CoNiGe2 [Pmn21] was studied in DFT (r2SCAN), where its modulus of elasticity in shear equals 79 GPa and its Young's modulus E equals 202 GPa.